First-principles data

NiPbGe in Cmcm, (0 1 0) surface by RPBE => adsorption energy of C by RPBE 3.99 eV, adsorption energy of CH3 by RPBE 1.34 eV, adsorption energy of C less that of CH3 by RPBE 2.65 eV